DFT results

H_i in amorphous InGaZnO4 with a low mass density of 5.24 g/cm³, 168-atom cell, configuration 8 by r²SCAN + transition-state theory (remark: a learned potential made the glass; not checked against measurements) -> DH/DD at 100 °C 3.1, DH/DD at 200 °C 2.5, DH/DD at 300 °C 2.1, DH/DD at 400 °C 1.9
H at an interstitial site in amorphous In-Ga oxide (In:Ga = 1:5 at. ratio), 180-atom cell, configuration 5 by r²SCAN + transition-state theory (remark: a learned potential made the glass; not checked against measurements) -> DH/DD at 100 °C 3.7, DH/DD at 200 °C 2.8, DH/DD at 300 °C 2.3, DH/DD at 400 °C 2.0
interstitial H in amorphous Ga2O3, 180-atom sample no. 6 by r²SCAN + transition-state theory (remark: a learned potential made the glass; not checked against measurements) -> DH/DD at 100 °C 2.0, DH/DD at 200 °C 2.0, DH/DD at 300 °C 1.9, DH/DD at 400 °C 1.8
H at an interstitial site in amorphous In-Zn oxide (In:Zn = 1:1 at. ratio), 162-atom cell, configuration 3 by r²SCAN + transition-state theory (remark: a learned potential made the glass; not checked against measurements) -> DH/DD at 100 °C 2.7, DH/DD at 200 °C 2.1, DH/DD at 300 °C 1.8, DH/DD at 400 °C 1.7